Calculated properties

formula & theory & remark & hole barrier [eV] \\
\hline
interface between a-Sc$_{0.8}$Ga$_{0.2}$O$_{1.5}$ and GaN & r2SCAN with hybrid band edges & a learned potential made the glass & 1.089 \\
crystalline Ti$_{3}$W/a-HfO$_{2}$, with 7 interfacial O atoms per nm² & r2SCAN with HSE06 band edges & a learned potential made the glass; doubtful & 4.002 \\
interface between a-B$_{0.6}$Al$_{0.4}$O$_{1.5}$ and GaN & r2SCAN with hybrid band edges & a learned potential made the glass & 1.485 \\
crystalline TiAlC$_{2}$/a-Al$_{2}$O$_{3}$, with 4.5 interfacial O atoms per nm² & r2SCAN with HSE06 band edges & a learned potential made the glass; doubtful & 4.273 \\
Ta$_{3}$Co/a-HfO$_{2}$ & r2SCAN with HSE06 band edges & a learned potential made the glass; doubtful & 4.097 \\
crystalline Ir$_{3}$Zr/a-HfO$_{2}$ & r2SCAN with HSE06 band edges & a learned potential made the glass; doubtful & 3.416 \\
Ir3Ru on amorphous SiO2 & r2SCAN with HSE06 band edges & a learned potential made the glass; doubtful & 4.584 \\
amorphous Ge0.6Ti0.4O2 on GaN & r2SCAN with hybrid band edges & a learned potential made the glass & 1.948 \\
CdGa/a-Al$_{2}$O$_{3}$ & r2SCAN with HSE06 band edges & a learned potential made the glass; doubtful & 4.528 \\
HfY/a-ZrO$_{2}$ & r2SCAN with HSE06 band edges & a learned potential made the glass; doubtful & 4.269 \\
interface between a-La$_{0.8}$Al$_{0.2}$O$_{1.29}$N$_{0.14}$ and 4H-SiC & r2SCAN with hybrid band edges & a learned potential made the glass & 0.794 \\
crystalline V/a-Al$_{2}$O$_{3}$, with 4.5 interfacial O atoms per nm² & r2SCAN with HSE06 band edges & a learned potential made the glass; doubtful & 4.254 \\
amorphous Ca0.6Si0.4O1.4 on GaN & r2SCAN with hybrid band edges & a learned potential made the glass & 1.161 \\
Nb$_{3}$Zr/a-HfO$_{2}$ & r2SCAN with HSE06 band edges & a learned potential made the glass; doubtful & 4.247 \\
crystalline HfWN2 on amorphous Al2O3 with 2 O/nm² between them & r2SCAN with HSE06 band edges & a learned potential made the glass; doubtful & 4.324 \\
interface between a-Hf$_{0.8}$Be$_{0.2}$O$_{1.8}$ and 4H-SiC & r2SCAN with hybrid band edges & a learned potential made the glass & 2.092 \\
interface between a-Ta$_{0.6}$Si$_{0.4}$O$_{1.4}$N$_{0.6}$ and 4H-SiC & r2SCAN with hybrid band edges & a learned potential made the glass & 1.263 \\
Mo$_{3}$Hf/a-Al$_{2}$O$_{3}$ & r2SCAN with HSE06 band edges & a learned potential made the glass; doubtful & 4.456 \\
interface between a-Nd$_{0.6}$Sc$_{0.4}$O$_{1.5}$ and GaN & r2SCAN with hybrid band edges & a learned potential made the glass; 4f levels left out & 0.577 \\
interface between a-InPrO$_{3}$ and GaN & r2SCAN with hybrid band edges & a learned potential made the glass; 4f levels left out & 1.013 \\
VTe$_{2}$/monolayer PbI$_{2}$ junction & r2SCAN+rVV10 with HSE06 band edges & this method failed a lab check: a barrier's change between two contacts, against spectra & 1.98 \\
amorphous Sc0.7Nb0.3O1.8 on GaN & r2SCAN with hybrid band edges & a learned potential made the glass & 1.077 \\
PtTa/a-ZrO$_{2}$ & r2SCAN with HSE06 band edges & a learned potential made the glass; doubtful & 3.743 \\
crystalline Nb$_{3}$WC$_{4}$/a-HfSiO$_{4}$, with 2 interfacial O atoms per nm² & r2SCAN with HSE06 band edges & a learned potential made the glass; doubtful & 3.443 \\
crystalline Pt$_{3}$Ti/a-Al$_{2}$O$_{3}$, with 7 interfacial O atoms per nm² & r2SCAN with HSE06 band edges & a learned potential made the glass; doubtful & 2.403 \\
crystalline WAlN$_{2}$/a-ZrO$_{2}$, with 2 interfacial O atoms per nm² & r2SCAN with HSE06 band edges & a learned potential made the glass; doubtful & 4.138 \\
crystalline Cr$_{3}$Mg/a-HfO$_{2}$, with 7 interfacial O atoms per nm² & r2SCAN with HSE06 band edges & a learned potential made the glass; doubtful & 4.154 \\
interface between a-Ta$_{0.9}$Sm$_{0.1}$O$_{2.4}$ and GaN & r2SCAN with hybrid band edges & a learned potential made the glass; 4f levels left out & 1.295 \\
amorphous Sc0.9Al0.1O1.29N0.14 on 4H-SiC & r2SCAN with hybrid band edges & a learned potential made the glass & 1.45 \\
amorphous Zr0.6Sn0.4O2 on GaN & r2SCAN with hybrid band edges & a learned potential made the glass & 1.207 \\
largely disordered CuHf/a-HfO$_{2}$, with 2 interfacial O atoms per nm² & r2SCAN with HSE06 band edges & a learned potential made the glass; doubtful & 4.43 \\
Ni3Ga on amorphous Al2O3 & r2SCAN with HSE06 band edges & a learned potential made the glass; doubtful & 4.115 \\